DFT results

With PET-OMat-S (machine-learned potential), we obtain for CaAl₂Se₄ (I4̄, #82) a lowest zone-center optical phonon frequency (negative if imaginary) of 64.94 cm^-1.

Calculations on HfCuGe (P6₃/mmc, #194) with LAK (remark: doubtful: it includes the strain energy of another functional's geometry) yield a formation enthalpy of -0.39 eV atom⁻¹.

Calculations on CaZn₂As₂ (P3̄m1, #164) with DFT (r2SCAN) yield a direction-averaged hole mass mh (harmonic mean) of 0.183 m₀.

Calculations on L12 AuNi₃ with HISS yield a bulk modulus of 158 GPa.

Calculations on antifluorite sodium monosulfide (Fm3̄m, #225) with LC-ωPBE yield a computed band-gap energy of 8.46 eV.

Calculations on Zr₄PdAu (P4/mmm, #123) with DFT-LDA yield a volume per atom of 19.4 Å^3/atom.

With PBEsol+SOC, we obtain for Ba₄MnZn₃Ge₄ (I4̄2m, #121) a N(E) within ~0.4 eV of EF of 0.312 states/eV per atom, a maximum local spin moment of 3.720 Bohr magnetons and a maximum on-site orbital magnetic moment (absolute value) of 0.017 Bohr magnetons.

With DFT (r2SCAN), we obtain for Na2LaBiS4 (P2/m) (+1.5% uniaxial strain along [100], other dimensions held) a lowest zone-center optical phonon frequency (negative if imaginary) of 37.51 cm^-1, an ε∞ (isotropic average) of 5.911 and a directionally averaged long-wavelength refractive index of 2.431.

With DFT-LDA, we obtain for RhCu2In (P4/mmm) (+1.2% uniaxial strain along [001]) a volume per atom of 13.7 Å^3/atom.

With DFT (PBEsol), we obtain for TlNaCdSnS₄ (I4̄, #82) a lowest zone-center optical phonon frequency (negative if imaginary) of 39.84 cm^-1, an ε∞ (isotropic average) of 6.279, a directionally averaged long-wavelength refractive index of 2.506 and an optical anisotropy Δn (ne − no) of -0.162.

Calculations on hexagonal diamond Si (P63/mmc) (-2% biaxial strain in the (11-20) plane) with DFT (r2SCAN) yield a lowest zone-center optical phonon frequency (negative if imaginary) of 95.75 cm^-1.

Calculations on Ta₅Pd₂ (I4/mmm, #139) (+2.4% biaxial strain in the (001) plane) with DFT (r2SCAN) (remark: without LO-TO splitting) yield a highest Γ-point phonon frequency of 182 cm^-1.